Simulation summary

## bare Rh(111), ordered monolayer of the carboxylic acid C12H25NO2 (R-COOH → RCOO* + ½ H2, R = 11-aminoundecyl), 4.02 molecules per nm², 1 per cell
rev-vdW-DF2 results
remark: not checked against measurements
reaction energy per molecule (from the uncoated surface and the gas, negative if favourable): -1.81 eV
reaction energy per area (from the uncoated surface and the gas, negative if favourable): -7.3 eV/nm²
work function of the uncoated surface: 5.47 eV

## inward migration of N at the mixed Mo/Si-terminated (110) surface of tetragonal MoSi2, 5 N adatoms per cell (9.3 per nm²), the least tightly bound one going from its lowest-energy absorbed state up to 2.15 Å deep to the lowest-energy one 2.15–4.3 Å deep, the rest staying on the surface
RPBE on rescaled rev-vdW-DF2 geometries results
remark: not checked against measurements; the layer reconstructs the surface, and other reconstructions may be lower; a whole plane shifted sideways, so it may depend on the slab's size
overall barrier (without zero-point energy): 3.47 eV

## amorphous phase of In-Ga-Zn-O with 1:4:1 cation stoichiometry, O atom (bonded to 3 Ga; 2.67 Å from the defect) at an O vacancy (charge +2; the missing O was bonded to 1 In, 2 Ga and 1 Zn; nearest metals Ga at 1.9 Å, Zn at 2.2 Å, In at 2.3 Å, Ga at 2.4 Å and Ga at 3.5 Å)
r²SCAN results
remark: not checked against measurements; a learned potential made the glass; includes a lasting rearrangement of the glass; without the cell's charged background, about 0.2 eV higher per unit of positive charge; with the core hole its sign may differ
initial-state O 1s binding-energy shift (relative to its element's mean in the defect-free film): -0.30 eV
initial-state O 1s binding-energy shift (relative to the same atom without the defect): 0.09 eV

## amorphous In-Ga oxide (In:Ga = 2:1), metal with a share of the trapped electrons at interstitial H (charge -1; with two electrons trapped on metals)
r²SCAN results
remark: such values missed their lab check, which had only other elements; a learned potential made the glass; some sites may ionize in a larger cell; some sites aren't minima in HSE06; some sites include a lasting rearrangement of the glass; most sites are probably less stable than at charge +1
size of the quadrupole coupling C_Q of ¹¹⁵In (mean over the 12 sites where it's bonded to 5 O): 233 MHz

## alpha-quartz silicon(IV) oxide, Cu_i–C_O complex, overall spin moment 1 μB when the defect charge is +2, 2 μB when it is +1
DD-r2SCAN results
remark: may be a broken-symmetry spin state; the spin is unsure; one vibration describes it poorly; such values missed their lab check
Huang Rhys factor (charge +2, from the geometry of charge +1): 62
effective phonon energy (charge +2, along the +2/+1 configuration coordinate): 18 meV
Huang Rhys factor (charge +1, from the geometry of charge +2): 67
effective phonon energy (charge +1, along the +2/+1 configuration coordinate): 16 meV
emission width at 0 K (electron capture at charge +2): 0.54 eV
emission width at 0 K (hole capture at charge +1): 0.54 eV

## the reaction H2* → 2 H* on Al-terminated γ-TiAl(110) precovered with 11.0 Cl per nm², 1.37 nm² cell
harmonic transition-state theory on optB88-vdW//rev-vdW-DF2 results
remark: the same calculation in rev-vdW-DF2 missed its lab check on clean surfaces' barriers; the surface itself rearranges; the layer rearranges into a lower form than its reference; the layer has a lower arrangement that the search missed; the barrier may be too high, as the path starts above the reactants' lowest state; counts from the reactant's rearranged layer; the top may be too high, as its layer is in a higher form than the reactant's; may include a further rebuilding of the surface; the layer is metastable; the saddle is mainly another motion than the bond's breaking
log10 of the forward rate constant in s⁻¹ (200 °C): -8.5
log10 of the forward rate constant in s⁻¹ (300 °C): -5.2
log10 of the forward rate constant in s⁻¹ (400 °C): -2.9

## reaction NiCp(NO)* → Ni(cyclo[CCHCHCHCH])(NO)* + H* on Ni/Si-terminated NiSi(111) precovered with 4.3 I per nm², in-plane cell area 1.16 nm²
harmonic transition-state theory on rev-vdW-DF2 results
remark: this method missed its lab check on clean surfaces' barriers; the barrier may be too high, as the path starts above the reactants' lowest state; the layer rearranges into a higher form than its reference, and a lower one may exist; may be too fast, as any rise to the separated fragments isn't counted
log10 of the reaction probability per collision from the gas (300 °C, if the layer doesn't block it): -4.9

## ordered AlSb0.75As0.25 (space group P-43m, no. 215), Y_Al, ordered alloy, chemical potentials referenced to the elemental phases
r2SCAN+rVV10 with HSE06 band edges results
remark: not checked against measurements
formation energy with Fermi level in mid gap: -0.37 eV
most stable charge with Fermi level in mid gap: 0.00 e

## Mo diffusion along the Σ3 (112)[1-10] symmetric tilt grain boundary in bcc W
GGA-PBEsol results
remark: the same calculation in r2SCAN missed its lab check
energy of the substitutional Mo above the most stable state of Mo there: 0.00 eV
energy of the pair of substitutional Mo and a vacancy on W sites above the most stable state of Mo there: 3.05 eV

## monoclinic HfO2 (space group P21/c), In on Hf's site next to Y on Hf's site, charge -1, spin 1/2, about C1 symmetry, nucleus: In with 7 O at 2.08 to 2.50 Å, part of the defect, 2.5 Å from the atom with the most spin
PBEsol on HSE06 geometries results
remark: this charge is never the stable one
quadrupole coupling eQVzz/h of ¹¹⁵In: 143 MHz
net spin on the atom (in its Voronoi cell): 0.000 electrons

## initially clean asymmetric-dimer Ge(100)-p(2×2) with Cl added to a coverage of 1.6 × 10¹⁴ atoms/cm², recoil ejection of Cl from the surface, primary knock-on atom Cl in the topmost position, 1 Cl–Ge bond to the slab, directed along the normal toward vacuum, 1.28 nm² cell, 0 K
r2SCAN+rVV10 on r2SCAN geometries results
remark: the same calculation in r2SCAN missed its lab check on differences between elements' cohesive energies
frozen-atom removal energy (to take neutral Cl far away with every atom frozen): 3.70 eV

## clean (111) surface of iridium, C atom (bonded to 3 H and N; C-N 1.44 Å) of intact adsorbed Al(NMe2)3, surface coverage 0.98 nm⁻²
PBEsol ΔSCF on r2SCAN+rVV10 geometries results
remark: not checked against measurements
core-level C 1s binding-energy shift (relative to C bonded to 3 H and N in gaseous Al(NMe2)3, after adding the adsorbate-free surface's work function): -0.74 eV